DFT-r2SCAN predicts that HgZnS2 (P3m1) has a mean electron mass of 0.11 electron masses.
vdW-DF-C09 gives HfPtSi (F$\bar{4}$3m, cubic) (ε$_{biax}$ = +2.4% in the (001) plane, all other strains zero) (remark: doubtful) a mean electron mass of 1.08 electron masses.